Simulation summary

1. fcc Rh(111) with one adsorbed C atom per cell, 100 Å² surface cell: r2SCAN + Boltzmann transport (remark: this method missed its lab check) fraction of drift momentum lost in surface scattering, 1 - p (0 if specular) 0.784, thickness-normalized surface resistivity contribution, Δρ·t per surface, thick film 4.06 μΩ cm nm, diffuse scattering cross section per defect 15.0 Å², excess ρ·t over the clean surface for a normalized defect density of 1 nm⁻² 0.78 μΩ cm nm
2. ζ-niobia, Nb-site W: DD-RSH-CAM (remark: a lower state may be missing) full width at half maximum of the emission band at 300 K for hole capture at charge 0 0.73 eV
3. MoOCl2* → MoOCl* + Cl* on the Mo/N-terminated β-Mo2N(001) surface: rev-vdW-DF2 (remark: this method puts whole depositions too far uphill) ΔEr (each adsorbed species calculated separately) -0.55 eV
4. the reaction Sc(CH3CH(CH2)CH3)I2* → ScI2* + CH3CH(CH2)CH3* on Al/Sc-terminated Al3Sc(111): harmonic transition-state theory on optB88-vdW//rev-vdW-DF2 (remark: the same calculation in rev-vdW-DF2 missed its lab check on barriers; the saddle is mainly another motion than the bond's breaking) 200 °C forward rate constant, log10(k/s⁻¹) 5.3, 300 °C forward rate constant, log10(k/s⁻¹) 6.6, 400 °C forward rate constant, log10(k/s⁻¹) 7.4, log10 of the reverse rate coefficient in s⁻¹ per surface site at 300 °C, for unit coverages of the reacting species 9.5
5. quartz (silicon dioxide) [P3_221, No. 154], Si-site Cu, charge +1, spin 2, about C2 symmetry, nucleus: O with 2 Si at 1.61 to 1.62 Å, 4.01 Å from the atom with the most spin, mean of 2 alike: r2SCAN on HSE06 geometries (remark: a lower, rearranged state exists; in a test radical the isotropic part was over 25% off the all-electron value) Fermi contact hyperfine coupling a_iso of ¹⁷O -0.83 MHz, anisotropic part b of the ¹⁷O hyperfine interaction (A∥ = a_iso + 2b) -1.91 MHz
6. W(110) (clean surface), reaction [C6H17NSi2]H* + Hf(NMe2)4 → [C6H17NSi2]Hf(NMe2)3* + HNMe2 (Hf(NMe2)4 = tetrakis(dimethylamido)hafnium) at a full inhibitor layer of hexamethyldisilazane (bound by SiMe3(NHSiMe3) → Si2C6H18N* + ½ H2; 2.0 per nm²), 1.48 nm² periodic slab, gas held at 10 Pa: transition-state theory on rev-vdW-DF2//r2SCAN+rVV10 (remark: not checked against measurements; with estimated vibrations) Arrhenius parameter Ea for the rate constant from the adsorbed state at 250 °C 0.67 eV, log10(k/s⁻¹) from the adsorbed state at 250 °C 2.1, log10 of the rate constant of the reverse reaction in s⁻¹ at 250 °C 5.2, log10 of the reactive uptake coefficient at 250 °C -12.8
7. the gas-phase dissociative ionization e⁻ + PbOF → PbO + F⁺ + 2 e⁻: r2SCAN-D4//ωB97X-D3(BJ) (remark: not checked against measurements) thermochemical onset at 0 K 20.50 eV
8. gaseous CF2NO: ωB97M-V//ωB97X-D3(BJ) (remark: not checked against measurements) adiabatic electron affinity EA_ad 2.03 eV
9. interstitial Si in amorphous Ta75Si25, initially placed in the largest voids and relaxed, averaged over sites: r2SCAN (remark: this method missed its lab check; a learned potential made the glass; single hops understate the barrier to diffusion) lowest hopping barrier (single jump) 1.01 eV, solution energy at the transition state of the lowest-barrier hop (bulk Si reference) 1.05 eV
10. the gas-phase dissociative ionization e⁻ + MnH2 → MnH⁺ + H + 2 e⁻: CCSD(T)//ωB97X-D3(BJ) (remark: not checked against measurements) thermochemical onset at 0 K 10.04 eV
11. amorphous In-Zn oxide (In:Zn = 2:1), O atom (bonded to 4 In at 2.14 to 2.28 Å) (the 3rd highest in coupling of 3 such), defect-free, quenched sample 1: HSE06 on r2SCAN geometries (remark: such values missed their lab check; a learned potential made the glass) ¹⁷O C_Q -2.04 MHz
12. Si(100)-(2×1), with one OH and one H on each dimer, and every OH on the same side of the row, surface Si atom (bonded to O and 2 Si, and to O of the adsorbate; 1.4 Å below the adsorbate-free surface's top heavy atom) beside reacted acetylacetone (enol) (inserted into a surface Si-Si bond), coverage 0.85 per nm²: PBEsol ΔSCF on r2SCAN+rVV10 geometries (remark: other products may be lower) Si 2p3/2 XPS binding energy referred to the vacuum level of the surface before adsorption and calibrated to a single measured peak 105.33 eV, XPS chemical shift of Si 2p3/2 from the substrate component 1.62 eV
13. homoepitaxial Ag adatom on Ag(100): transition-state theory on PBEsol with r2SCAN+rVV10's prefactor (remark: the same calculation in r2SCAN+rVV10 missed its lab check on barriers; the prefactor is assumed, and may be tenfold off) rate per path of the adatom exchange mechanism with a surface-layer atom at 25 °C 0.47 s⁻¹, rate per path of the adatom exchange mechanism with a surface-layer atom at 100 °C 170 s⁻¹, rate per path of the adatom exchange mechanism with a surface-layer atom at 250 °C 140000 s⁻¹, rate per path of the adatom exchange mechanism with a surface-layer atom at 400 °C 5.8e+06 s⁻¹
14. indium(III) nitride, In-site Zn, in the q = -1 charge state: PBEsol Zn–N distance to the 4 nearest N neighbors 2.07 angstrom
15. Al3Ni [Pnma], r2SCAN structure, axes c < a < b: LAK average Fermi velocity 7.50 ×10⁵ m/s
16. gaseous Ir(hfac)⁻, doublet, anion of: (hexafluoroacetylacetonato)iridium: ωB97X-D3(BJ) vibrational zero-point energy 1.773 eV
17. gas-phase oxidative addition Ru(PhEt) + NH3 → RuH(PhEt)(NH2), PhEt: ethylbenzene: transition-state theory with Eckart tunneling on r2SCAN-D4//ωB97X-D3(BJ) (ωB97X-V for some structures) (remark: the same calculation in ωB97M-V missed its lab check on rates; needs a change of spin, so may be far slower; may be far slower at low pressure) log10(k∞/cm³ molecule⁻¹ s⁻¹) at 100 °C on the triplet surface -9.8, log10(k∞/cm³ molecule⁻¹ s⁻¹) at 200 °C on the triplet surface -10.4, log10(k∞/cm³ molecule⁻¹ s⁻¹) at 300 °C on the triplet surface -10.8, log10(k∞/cm³ molecule⁻¹ s⁻¹) at 400 °C on the triplet surface -11.0
18. reaction MoO(PhEt)* → Mo(PhEt)* + O* on Mo(110), PhEt: ethylbenzene: optB88-vdW//rev-vdW-DF2 (remark: this method puts whole depositions too far uphill) ΔEr (each adsorbed species calculated separately) -0.18 eV
19. Mo(NtBu)2(NMe2)2 adsorbed on hydroxylated monoclinic HfO2(-111), with 2.3 terminal OH and 2.3 bridging OH per nm², associative (non-dissociative) adsorption at 0.57 nm⁻²: r2SCAN+rVV10 d_min(N_ads-Hf_surf) 2.35 angstrom, d_min(Mo_ads-O_surf) 2.43 angstrom, largest change in Mo-N bond length on adsorption 0.206 angstrom, largest change in C-N bond length on adsorption 0.032 angstrom, largest change in C-H bond length on adsorption -0.017 angstrom
20. gas-phase reaction Mo2O4F4 → 2 MoO2F2: PBE0-D3(BJ) (remark: not checked against measurements) enthalpy of dissociation at 298 K 38.6 kJ/mol, reaction entropy change, ΔSr, at 298 K and 1 bar 156 J/(mol K)
21. zinc(II) oxide, Zn vacancy neighboring H in an interstitial position, charge 0, spin 1/2, about C1 symmetry, nucleus: O with 3 Zn at 2.00 to 2.01 Å, with the most spin: HSE06 p-projected spin magnetization within the atom's PAW sphere 0.669 electrons
22. Ca-substituted rutile TiO2 (8-f.u. supercell, 1 Ca_Ti, 1 oxygen vacancy), lowest-energy arrangement identified, zero stress, space group Cm (No. 8), axes of the ideal rutile cell with a ≤ b: PBEsol on r2SCAN+rVV10 geometries (remark: not checked against measurements) average a-axis dynamical effective charge of titanium 5.19 e, bb component of the Born effective charge tensor averaged over Ti sites 5.19 e, average c-axis Born charge of titanium 5.98 e, average a-axis dynamical effective charge of calcium 2.61 e, bb component of the Born effective charge tensor averaged over Ca sites 2.61 e, average c-axis Born charge of calcium 2.89 e
23. β-trisilicon tetranitride, C in an interstitial position, total magnetization (μB): 1 for q = +3, 0 for q = +2, metastable minimum for q = +2: DD-r2SCAN (remark: such values missed their lab check) reorganization energy in charge state +3, from the optimized geometry of charge state +2 1.70 eV, SHR in charge state +3, from the geometry of charge state +2 23, effective phonon energy at charge +3, +3/+2 configuration coordinate 68 meV, reorganization energy in charge state +2, from the optimized geometry of charge state +3 1.68 eV, SHR in charge state +2, from the geometry of charge state +3 20, effective phonon energy at charge +2, +3/+2 configuration coordinate 80 meV
24. electron-attachment-induced cleavage of vapor-phase WSF into neutral WF and the atomic sulfur anion: r2SCAN-D4//ωB97X-D3(BJ) (remark: not checked against measurements) thermochemical onset at 0 K 3.65 eV
25. pentatitanium trisilicide [P6_3/mcm, No. 193], Ti-site Cu, lowest-energy inequivalent site, rich limits bounded by the elemental phases or spontaneous vacancy formation, competing compounds not considered: RPBE on r2SCAN geometries (remark: not checked against measurements) solution energy of Cu under Ti-rich conditions, relative to bulk Cu 1.61 eV, solution energy of Cu under Si-rich conditions, relative to bulk Cu 0.41 eV
26. carbon [Fd-3m, No. 227], substitutional Sc, in the q = +1 charge state: r2SCAN + T-matrix (remark: not checked against measurements; rough, as its electronic state depends on the k-points) phonon frequency at the scattering resonance 3.9 THz
27. InGaZnO4 (amorphous), In atom (bonded to 6 O; 3.23 Å from the defect) at interstitial H (charge -1; as a hydroxyl; nearest metals Ga at 2.6 Å, Zn at 2.6 Å, Zn at 2.8 Å, In at 2.9 Å and In at 3.1 Å): LAK on r2SCAN geometries (remark: such values missed their lab check, which had only other elements; a learned potential made the glass; metals trap two of the electrons, and in HSE06 such forms are almost never as stable as charge +1) ¹¹⁵In quadrupolar coupling constant C_Q -194 MHz
28. isolated O adatom on clean Ta-terminated θ-TaN(0001): rev-vdW-DF2 (remark: not checked against measurements) adatom adsorption energy E_ads (gas-phase atom as zero, negative if bound) -8.638 eV
29. amorphous In-Ga-Zn oxide (In:Ga:Zn = 2:3:1), In atom (bonded to 5 O; 3.18 Å from the defect) at interstitial H (charge -1; as a hydroxyl; nearest metals Zn at 2.5 Å, Ga at 2.6 Å, In at 2.8 Å, In at 2.9 Å and In at 3.0 Å): r2SCAN (remark: not checked against measurements; a learned potential made the glass; metals trap two of the electrons, and in HSE06 such forms are almost never as stable as charge +1; includes a lasting rearrangement of the glass; without the cell's charged background, about 0.2 eV higher per unit of positive charge; with the core hole its sign may differ) initial-state In 1s core-level shift (CLS) from the mean In binding energy in the defect-free film 0.17 eV, initial-state indium 1s core-electron binding energy minus that of the same atom without the defect 0.17 eV
30. dipolar dissociation (DD) channel e⁻ + CrOCl4 → Cl⁻ + [CrOCl3]⁺ + e⁻ (gas phase): r2SCAN-D4//ωB97X-D3(BJ) (remark: not checked against measurements; the double hybrid and the other functionals disagree) thermochemical onset at 0 K 6.81 eV
31. polar orthorhombic HfO2 (No. 29) with Al on 6.25% of cation sites, filling adjacent cation planes perpendicular to the b axis one after another, and compensating vacancies on 1.56% of O sites, at zero stress, Hf30Al2O63 supercell without domain walls, tensor axes: 1 long axis, 3 along P (P = 0 in fluorite): r2SCAN+rVV10 (remark: not checked against measurements) C11 333 GPa, C22 402 GPa, C33 402 GPa, C23 129 GPa, C13 94 GPa, C12 132 GPa
32. aluminium arsenide, Al-site Ge, lowest formation energy configuration for each q: HSE06 (remark: not checked against measurements) relaxation volume of the defect with charge +1, electron chemical potential at the VBM 0.0 Å^3, V_rel (q = +1, EF = CBM) -3.4 Å^3, slope of defect formation energy vs. (001) biaxial tensile strain, charge state +1, Fermi level at VBM 0 meV/%, strain coefficient of the formation energy for uniaxial stress along [110], tension positive, charge state q = +1, EF = VBM 0 meV/%